First-principles data

crystal & symmetry & system & functional & result \\
\hline
chalcopyrite LiInTe2 & I-42d & - & the study of doping limits (r2SCAN+rVV10, against HSE06's band edges) & n-type doping limit below the conduction band minimum 0.47 eV \\
Nb7Mo2C8 & C2/m & dilute O solute & r²SCAN & ΔH$_{sol}$(O on C site) -2.48 eV; E$_{sol}$(O_C) at the solubility limit 1.06 eV; volume change per O atom substituting for C -0.3 Å^3 \\
monoclinic TaMoO$_{5}$(11$\bar{2}$) slab & C2/c, no. 15 & - & r2SCAN+U & surface formation energy 0.66 J/m^2 \\
tetragonal MgCrO$_{4}$ & I$\bar{4}$, no. 82 & - & r2SCAN0 & theoretical bandgap 5.50 eV \\
ErAl3Ge3 & R-3 & (10-11) surface & r²SCAN & surface formation energy 0.86 J/m^2 \\
Hf3HgB5 & P-3m1 & - & r²SCAN & formation energy from the elements -0.90 eV atom⁻¹ \\
NiCu2N & P4/mmm & - & r²SCAN & formation energy from the elements 0.26 eV atom⁻¹ \\
cubic VMo & Pm$\bar{3}$m, no. 221 & - & r²SCAN & cell volume per atom 14.3 Å^3/atom \\
orthorhombic La$_{2}$AcBC$_{2}$N & Cmcm, no. 63 & - & r²SCAN & crystallographic density D$_{x}$ 7.11 g/cm3; E$_{compound}$ − E$_{competing}$ phases 29 meV/atom; cohesive energy of the solid 6.06 eV atom⁻¹; DOS at E$_{F}$ 0.31 per eV per atom \\
LuCuS2 & P2/m & - & r²SCAN & magnetic moment per atom 0.00 μB per atom \\
AgBe2InTe4 & I-4 & - & r2SCAN+rVV10 & cell volume per atom 27.2 Å^3/atom \\
cubic Ga$_{26}$BiAs$_{27}$ & F$\bar{4}$3m, no. 216 & - & r2SCANh & theoretical bandgap 0.26 eV \\